DFT results

According to RPBE//rev-vdW-DF2, the formation of 2 OH* from H2O* and O* on the Ru(10-11) facet (remark: not checked against measurements) has a reaction energy with each species adsorbed separately of 0.07 eV. According to optB88-vdW//rev-vdW-DF2, Mo(C2H5)I3(a) → MoI3(a) + C2H5(a) on the molybdenum (110) surface (remark: this method puts whole depositions too far uphill; a bond is so stretched that an adsorbate may be little more than its pieces) has a reaction energy with each species adsorbed separately of -0.37 eV.